| crystal | symmetry | functional | states at the Fermi level [per eV per atom] |
|---|---|---|---|
| orthorhombic MnPtCr2O8 (manganese platinum chromium oxide) | Cmmm, #65 | r2SCAN+U | 0.25 |